compound	symmetry	functional	theoretical smallest direct gap [eV]
KNa2Au3H9	I4/mmm	HSE06	1.23
ThHfO4	C2/c	HSE06	6.53